Compound	Space group	Case	Functional	Average effective mass of holes with the HSE06 hybrid functional [m_e]
tetragonal ordered Hg0.25Zn0.75Te	I-42m, no. 121	carriers: both	HSE06 with spin-orbit coupling where it matters, averaged at 300 K	0.45